First-principles data

Formula & System & Method & Remark & ¹⁷O NMR quadrupolar coupling parameter C_Q [MHz] \\
\hline
a-InGaZnO4 (low density, 5.53 g/cc) & O atom (bonded to 2 In and 1 Zn; 3.35 Å from the defect) at interstitial H (charge -1; as H on metal; nearest metals In at 1.9 Å, In at 2.0 Å, In at 3.6 Å, In at 3.7 Å and In at 3.7 Å) & HSE06 on r2SCAN geometries & such values missed their lab check; a learned potential made the glass; usually not the lowest form at this charge & 5.65 \\